DFT results

compound  symmetry  case  functional  remark  result
rhombohedral CH6BF4N3  R3m  at 3 GPa  rVV10  without LO-TO splitting  top optical phonon 3530 cm⁻¹
triclinic Br6 Pd1 S2  P-1  at 2 GPa  rev-vdW-DF2  -  mean electron mass 0.51 electron masses
monoclinic F3 Ga2  C2/m  at 8 GPa  GLLB-SC  -  hole mass (harmonic mean over directions) 1.436 m_e
L12 Ni3Ge  Pm-3m  -  r²SCAN+SOC  -  density of states within about 0.2 eV of the Fermi level 0.590 states/eV per atom